DFT results

| crystal | space group | case | functional | remark | result |
|---|---|---|---|---|---|
| α-cristobalite SiO2(101) with 4.9 single silanols per nm² | - | reaction O-SiCl3* + H2 → O-SiHCl2* + HCl (co-reactant's ligand exchange; following O-H* + SiCl4 → O-SiCl3* + HCl; the grafted Si is bonded to one O of the surface), 1.63 nm² cell | r²SCAN+rVV10 | - | saddle-point distance R(H···Cl) of the bond formed in the reaction 1.83 Å; saddle-point distance R(Si···H) of the bond formed in the reaction 1.72 Å; H-H distance at the transition state (a bond that the reaction breaks) 0.86 Å; saddle-point distance R(Si···Cl) of the bond broken in the reaction 2.60 Å; lower bound for the imaginary frequency ν‡ at the saddle point 547 cm⁻¹ |
| AlN(10-10) with a single NH2 on each outermost Al and a single H on each outermost N | - | recoil ejection of NH2 from the surface, one run with NH2 recoiling as a unit at an initial 5.448 eV along the outward normal, bound to the surface by 1 N–Al bond, its N starting 0.77 Å below the uppermost atom, 0.93 nm² supercell at 0 K | r²SCAN molecular dynamics | - | magnetisation integrated within the NH2 group's atomic spheres at t = 6.89 fs 0.00 μB; magnetisation integrated within the NH2 group's atomic spheres at t = 14.95 fs 0.00 μB; magnetisation integrated within the NH2 group's atomic spheres at t = 25.42 fs 0.00 μB; magnetisation integrated within the NH2 group's atomic spheres at t = 38.92 fs 0.46 μB; magnetisation integrated within the NH2 group's atomic spheres at t = 55.42 fs 0.55 μB; magnetisation integrated within the NH2 group's atomic spheres at t = 73.42 fs 0.54 μB |
| Hf2Si2O5N2 (amorphous) | - | one H2O molecule, deepest energy well in a single cell, centered 2.15 Å from the closest atom of the undisturbed matrix, with a closest contact of 1.29 Å between H and O | rev-vdW-DF2 on r²SCAN+rVV10 geometries | not checked against measurements; a learned potential made the glass; for the intact gas, which may also react with the glass | dissolution energy (referenced to the free gas, negative if favorable) -0.68 eV |
| atomic N adsorbed on Ir(111) precovered with 2.9 PF3 per nm² | - | 1.03 nm² cell | rev-vdW-DF2 | - | net QTAIM charge on the adsorbate -0.74 e; adsorption-induced work function change -0.01 eV; highest adsorbate normal-mode frequency (harmonic approximation) 544 cm⁻¹ |
| monoclinic gallium oxide | - | gallium-site beryllium, charge 0, spin 1/2, on the Ga site with 4 O at a mean 1.84 Å, about Cs symmetry, nucleus: O with 1 Be at 1.60 Å and 2 Ga at 1.83 to 1.94 Å, 2.69 Å from the atom with the most spin, mean of 2 alike | PBEsol on HSE06 geometries | - | Fermi contact hyperfine coupling a_iso of ¹⁷O -3.78 MHz; axial component of the ¹⁷O hyperfine tensor, (A∥ − A_iso)/2 -11.5 MHz; nuclear quadrupole coupling constant of ¹⁷O 4.55 MHz; spin density integrated over the atom's Voronoi cell 0.073 electrons |
| clean Si(001)-2×1, strained by −1.5% in its plane | - | neutral As atom on Si's site, periodic cell with a 2.29 nm² cross section | r²SCAN+rVV10 | a carrier lies partly on the slab's underside | change in the cell's outward dipole (with As in the top atomic layer, from the slab with As in the ninth atomic layer) 0.65 e Å; change in the cell's outward dipole (with As in the second atomic layer, from the slab with As in the ninth atomic layer) 0.40 e Å; change in the cell's outward dipole (with As in the third atomic layer (between the dimer rows), from the slab with As in the ninth atomic layer) 0.55 e Å; change in the cell's outward dipole (with As in the third atomic layer (under a dimer row), from the slab with As in the ninth atomic layer) 0.56 e Å; change in the cell's outward dipole (with As in the fourth atomic layer (between the dimer rows), from the slab with As in the ninth atomic layer) 0.47 e Å; change in the cell's outward dipole (with As in the fourth atomic layer (under a dimer row), from the slab with As in the ninth atomic layer) 0.51 e Å |
| monoclinic HfO2(010) slab contacted on both sides by TiN(001), with a surplus of 7.5 O atoms nm⁻² | - | Hf atom (bonded to 6 O at 1.99 to 2.17 Å; 2.0 Å from the defect's centre; 3.1 Å into the monoclinic HfO2(010) from the electrode's outer plane) at an O vacancy (4.1 Å into the monoclinic HfO2(010) from the electrode's outer plane) in a stack | PBEsol ΔSCF on r²SCAN geometries | atoms' shifts narrowly missed their lab check; one small model of the interface; includes a wider rearrangement of the stack; atoms move off their sites; the defect has rebonded away from its first site; a lower structure may be missing; the frozen core made Hf's shifts 21% too large in test molecules | ΔEB(Hf 4f) relative to the same atom in the defect-free system 0.23 eV; Hf 4f binding-energy shift excluding final-state screening, vs. the same atom with no defect 0.23 eV; core-hole screening contribution to the Hf 4f shift with respect to the same atom in the absence of the defect 0.00 eV |
| titanium aluminide | #123 | L10 structure, under a constant hydrostatic tension of 2 GPa | RPBE | - | lattice constant a 4.049 Å; unit-cell parameter c 4.131 Å |